| Formula | Symmetry | Case | Method | CO adsorption energy (HSE06) [eV] |
|---|---|---|---|---|
| (102)-oriented AgTaF$_6$ surface | P4$_2$/mcm | - | the study of adsorption in HSE06 (starting from r²SCAN's structures) | -0.47 |
| (110)-oriented PdSiSe$_3$ surface | P42$_1$2 | slab: large | the study of adsorption in HSE06 (starting from r²SCAN's structures) | -0.57 |
| AcI3 | P63/mmc | (21-30) surface | the study of adsorption in HSE06 (starting from r²SCAN+rVV10's structures) | -0.25 |
| (10$\bar{1}$1)-oriented LiSrP surface | P6$_3$/mmc | slab: large | the study of adsorption in HSE06 (starting from r²SCAN's structures) | -0.48 |